DFT results

Task: estimate the HSE06 result for a Mg atom occupying a B lattice site paired with a Mg atom occupying a B lattice site (Mg_B–Mg_B) in c-boron nitride (charge -1, spin 1/2, about C2v symmetry, nucleus: B with 4 N at 1.53 to 1.58 Å, 4.05 Å from the atom with the most spin, mean of 2 alike).
Answer: CQ(¹¹B) -0.37 MHz, EFG asymmetry parameter η 0.77, net unpaired spin inside the atomic Voronoi polyhedron 0.002 electrons and p-projected spin magnetization within the atom's PAW sphere 0.001 electrons